{"compound": "ordered Si0.5Ge0.5 (1 0 0) surface", "space_group": "No. 119", "system": "5.9 Å film, hydrogen-capped", "method": "GGA-PBE", "ionization potential (IP) [eV]": 4.73}
{"compound": "Sc4Se2TeS3", "system": "two-dimensional crystal", "method": "GGA-PBE", "remark": "doubtful: it includes the strain energy of another functional's geometry", "formation energy from the elements [eV/atom]": -1.70}
{"compound": "CoSi2", "space_group": "No. 166", "system": "Co-site Au, under -1% of biaxial strain in the (111) plane, 1 in 8", "method": "PET-OMat-S (machine-learned potential)", "substitutional energy [eV]": 1.93}
{"compound": "MoSeTe", "space_group": "No. 164", "system": "two-dimensional crystal, 4 layers", "method": "PBE+D2", "ionization potential (IP) [eV]": 4.13}